DFT results

crystal, space group, case, theory, cell length a [Å], lattice constant c [Å], average distance from the dopant site to its 12 nearest neighbors [Å], atomic volume change ΔΩ/Ω_0 [%]
Co2AgCu2, P3m1, "Li substituting for Ag (site 2 of 2), 16.7% Li", PBEsol, 2.561, 21.01, 2.680, -1.748